PET-MAD, on structures that it relaxed and DFT didn't run on Zr2TiRh3 (Immm, No. 71), (0 0 1) facet (remark: on (001), next to Rh and Zr) finished: dissociation barrier of adsorbed CO (MLIP, on MLIP-relaxed structures) = 1.18 eV, E_TS for CO dissociation (relaxed and evaluated with an ML potential) = -0.45 eV, MLIP energy of adjacent coadsorbed CO fragments (MLIP-relaxed structures) = -1.78 eV
spin-polarised G₀W₀@r2SCAN (with r2SCAN+U's spin-orbit coupling added) run on Na2CuF4 (P2_1/c, No. 14), start: r²SCAN finished: spin–orbit-corrected G₀W₀(r²SCAN) bandgap = 5.94 eV, CBM spin splitting (G0W0+SOC, r²SCAN starting point) = 1.50 eV, E(lowest empty d) − E_CBM (G₀W₀/r²SCAN + SOC) = 0.00 eV
r2SCAN run on BaIr3Ga2 (P6/mmm), (20-21) surface finished: surface energy = 1.38 J m-2
r2SCAN run on La4F (P-43m, No. 215), treated as non-magnetic finished: calculated density = 5.38 g/cm³, cohesive energy E_c = 4.35 eV atom⁻¹, total density of states (TDOS) at E_F = 1.318 per eV per atom
r2SCAN run on Sc2NbAlB8 (P6/mmm, No. 191) finished: net magnetic moment μ = 0.00 μB/atom
r2SCAN run on Ba2CoF6 (I4/mmm, No. 139) finished: net magnetic moment μ = 0.00 μB/atom
r2SCAN run on Pt3Sn2 (Pnma, No. 62), (0 0 1) facet finished: surface energy = 0.89 J m-2
HSE06 run on BaFeF5 (P2_12_12_1, No. 19) finished: theoretical band gap = 5.08 eV
r2SCAN run on PrRh2Zn4 (I4/mmm) (remark: 4f moments left out) finished: net magnetic moment μ = 0.00 μB/atom
r2SCAN run on MgHf5N6 (C2/m, No. 12), isolated Pt impurity finished: Pt solution energy E_sol = 2.83 eV, Pt dissolution enthalpy under solute-saturated conditions = 3.67 eV, Pt-induced volume change per dopant atom = 7.9 Å3
r2SCANh run on Sn7RuO16 (C2, No. 5) finished: calculated density = 7.09 g/cm³, decomposition energy (negative if stable) = 42 meV atom⁻¹
LDA run on Hf2Ni (I4/mcm, No. 140) finished: E_form = -0.37 eV atom⁻¹